Calculated properties

Within HSE, CaIn2O4 in Fd-3m is found to have a highest vibration at Γ, without the longitudinal shift, in HSE06 of 605 cm⁻¹, a strength of the strongest infrared line in HSE06 of 3162 km/mol per formula unit, a strength per volume of all the infrared lines in HSE06 of 42.91 km/mol per Å³, a share of the strongest infrared line in the strength of all, in HSE06 of 74 % and a frequency of the strongest infrared line in HSE06 of 347 cm⁻¹.